[PET-OMAD-S (machine-learned potential)] orthorhombic scandium indium nitride ScInN2 (Pna21): lowest q = 0 optical phonon frequency ν_opt (minus sign if imaginary) = 91.10 cm-1
[DFT (PBE)] Ag3NbSe4 (P-43m): lowest q = 0 optical phonon frequency ν_opt (minus sign if imaginary) = 40.71 cm-1, average high-frequency dielectric constant = 5.577
[DFT (LDA)] orthorhombic SiGe (Pmma), +2% biaxial strain in the (010) plane: lowest q = 0 optical phonon frequency ν_opt (minus sign if imaginary) = 105.5 cm-1
[MACE-MPA-0 (machine-learned potential)] monoclinic Cu2P2Se7 (C2/m): lowest q = 0 optical phonon frequency ν_opt (minus sign if imaginary) = -120.6 cm-1
[PET-OMAD-S (machine-learned potential)] trigonal Hg2SSe (P3m1), on the lattice of Cd2SSe: lowest q = 0 optical phonon frequency ν_opt (minus sign if imaginary) = 17.01 cm-1
[DFT (r2SCAN)] C15 Be2Ta: lowest q = 0 optical phonon frequency ν_opt (minus sign if imaginary) = 178.4 cm-1
[DFT (PBE)] tetragonal Zr4CAs4 (I4/mmm): lowest q = 0 optical phonon frequency ν_opt (minus sign if imaginary) = -45.63 cm-1
[PET-OMAD-S (machine-learned potential)] tetragonal cesium superoxide (I4/mmm), -2.4% biaxial strain in the (001) plane: lowest q = 0 optical phonon frequency ν_opt (minus sign if imaginary) = 142.8 cm-1
[DFT (PBE)] zincblende gallium bismuthide, -1% biaxial strain in the (110) plane: lowest q = 0 optical phonon frequency ν_opt (minus sign if imaginary) = 170.5 cm-1
[DFT (PBEsol)] orthorhombic gallium aluminum arsenide Ga2AlAs3 (Imm2), +2% uniaxial strain along [010]: lowest q = 0 optical phonon frequency ν_opt (minus sign if imaginary) = 75.07 cm-1
[DFT (LDA)] indium gallium telluride InGaTe2, freestanding sheet: lowest q = 0 optical phonon frequency ν_opt (minus sign if imaginary) = 37.91 cm-1
[DFT (LDA)] tetragonal KTi2CP (P4mm), -2.25% biaxial strain in the (110) plane: lowest q = 0 optical phonon frequency ν_opt (minus sign if imaginary) = 93.37 cm-1